Calculations on KLiSe (P4/nmm, No. 129) with DD-r2SCANH with spin-orbit coupling yield an E<sub>g</sub>^dir − E<sub>g</sub> (DD-r2SCANH) of 0.02 eV.
With r2SCAN, we obtain for the (010) surface of TmAuW<sub>2</sub>O<sub>8</sub> (P2/c, No. 13) a specific surface energy of 0.15 J/m2.
With the study of adsorption in HSE06+D4 (starting from r2SCAN's structures), we obtain for the (001) surface of cesium oxotetrafluorovanadate(V) (Pnma, No. 62) a HSE06-D4 adsorption energy of CO of -0.17 eV.
Calculations on Ho<sub>8</sub>Cr<sub>7</sub>TaO<sub>32</sub> (I-42m, No. 121) with r2SCAN+U yield a theoretical density of 6.26 g/cm³ and an energy above the convex hull of competing phases of 21 meV/atom.
Calculations on tristrontium tungstate (R-3, No. 148) with r2SCAN+rVV10, without spin-orbit coupling, averaged at 300 K, over all directions yield an average effective mass of holes of 5.67 m₀.
With r2SCAN, we obtain for the (101) surface of Hf<sub>5</sub>O<sub>2</sub>N<sub>5</sub> (C2/m, No. 12) a specific surface energy of 1.49 J/m2.
With HSE06, as a correction to r2SCAN+rVV10, we obtain for the (010) surface of CdGaON (Pca21) an ionisation energy calculated with HSE06 of 5.51 eV and a depth of the HSE06 conduction band edge below the vacuum level at the most stable surface of 3.82 eV.
With r2SCAN, we obtain for the (221) surface of Fe<sub>4</sub>Ni<sub>3</sub> (P-1, No. 2) (remark: on (221), next to Fe and Ni) an E<sub>FS</sub>(H<sub>2</sub>O dissociation, adjacent fragments, r²SCAN) of -1.70 eV.